DFT results

MACE-MPA-0 (machine-learned potential) gives ordered Ba$_{0.5}$Sr$_{0.5}$PbO$_3$ (Fm$\bar{3}$m, No. 225) (remark: without LO-TO splitting) a highest phonon wavenumber at q = 0 (without LO–TO splitting) of 669 1/cm.

MACE-MPA-0+D3(BJ) (machine-learned potential) predicts that ordered Mg$_{0.5}$Zn$_{0.5}$HfO$_3$ (R3, No. 146) (remark: without LO-TO splitting) has a highest phonon wavenumber at q = 0 (without LO–TO splitting) of 640 1/cm.

DFT (PBEsol) predicts that monoclinic NaOH (P21/m) (+3% uniaxial strain along [010], other dimensions held) (remark: without LO-TO splitting) has a highest phonon wavenumber at q = 0 (without LO–TO splitting) of 3764 1/cm.

PET-OMat-S (machine-learned potential) predicts that WC-type NNb (P$\bar{6}$m2, No. 187) (shear strain of +1.2% between the [1$\bar{1}$00] and [11$\bar{2}$0] directions) (remark: without LO-TO splitting) has a highest phonon wavenumber at q = 0 (without LO–TO splitting) of 531 1/cm.